| compound | case | functional | remark | core-level Hf 4f7/2 binding-energy shift (relative to the substrate's own line) [eV] | initial-state part of the Hf 4f7/2 shift (relative to the substrate's own line) [eV] | final-state (screening) part of the Hf 4f7/2 shift (relative to the substrate's own line) [eV] |
|---|---|---|---|---|---|---|
| amorphous HfO2 with 6.7 OH per nm² | surface Hf atom (bonded to 7 O and H; 3.7 Å below the adsorbate-free surface's top heavy atom) beside intact adsorbed AlHMe2, coverage 0.84 per nm² | r²SCAN ΔSCF on r²SCAN+rVV10 geometries | its lab check passed, but had no case like this; one small patch, and a learned potential made the glass; less sure for a transition metal in a compound | 0.33 | 0.41 | -0.08 |